Crystal & Space group & observed & Functional & Vickers hardness (empirical estimate) [GPa] & Longitudinal speed of sound in a polycrystal [km/s] & Transverse speed of sound in a polycrystal [km/s] & Elastic Debye temperature [K] \\
\hline
zincblende GaSb & F$\bar{4}$3m & Knoop hardness = 450 kgf/mm² (25 g load, orientation-dependent), longitudinal speed of sound = 4.3 km/s, transverse speed of sound = 2.52 km/s, Debye temperature = 265 K & PBE & 4.252 & 3.940 & 2.306 & 244.9 \\
zinc-blende GaAs & F-43m & Knoop hardness = 750 kgf/mm² (50 g load), longitudinal speed of sound = 5.15 km/s (acoustic velocity for backward Brillouin scattering), transverse speed of sound = 3.35 km/s (single crystal, 300 K, piezoelectrically active shear mode), Debye temperature = 344 K (zincblende, 300 K) & GFN1-xTB (tight binding) & 4.467 & 4.375 & 2.436 & 279.6 \\